Computed values

Q: What does r2SCAN+U give for Y4CoCr3O12 [P-1] (at 300 K)?
A: The cutoff frequency for 50% of the phonon heat transport is 79 cm⁻¹ and the cutoff frequency for 90% of the phonon heat transport is 229 cm⁻¹.

Q: What does DFT (r2SCAN) give for Ce2CdO2Se2 [P42/nmc] (at 300 K)?
A: The cutoff frequency for 50% of the phonon heat transport is 54 cm⁻¹ and the cutoff frequency for 90% of the phonon heat transport is 334 cm⁻¹.

Task: estimate the r2SCAN+rVV10 result for m-TaS₃ (600 K).
Answer: cutoff frequency for 50% of the phonon heat transport 52 cm⁻¹ and cutoff frequency for 90% of the phonon heat transport 134 cm⁻¹

Task: estimate the r2SCAN+rVV10 result for orthorhombic Ca₅In₂Sb₆ [Pbam, No. 55] (600 K).
Answer: cutoff frequency for 50% of the phonon heat transport 35 cm⁻¹ and cutoff frequency for 90% of the phonon heat transport 90 cm⁻¹

Q: What does DFT (r2SCAN) give for AgBO2 [I-42d] (at 600 K)?
A: The cutoff frequency for 50% of the phonon heat transport is 96 cm⁻¹ and the cutoff frequency for 90% of the phonon heat transport is 540 cm⁻¹.

Task: estimate the DFT (r2SCAN) result for Cu3TaSe3S [R3m] (at 300 K).
Answer: cutoff frequency for 50% of the phonon heat transport 32 cm⁻¹ and cutoff frequency for 90% of the phonon heat transport 67 cm⁻¹

Q: What does DFT (r2SCAN) give for Cu3VTe2Se2 [Cmm2] (at 600 K)?
A: The cutoff frequency for 50% of the phonon heat transport is 35 cm⁻¹ and the cutoff frequency for 90% of the phonon heat transport is 67 cm⁻¹.

Task: estimate the DFT (r2SCAN) result for hexagonal CoRu₇ [P-6m2, No. 187] (300 K).
Answer: cutoff frequency for 50% of the phonon heat transport 148 cm⁻¹ and cutoff frequency for 90% of the phonon heat transport 206 cm⁻¹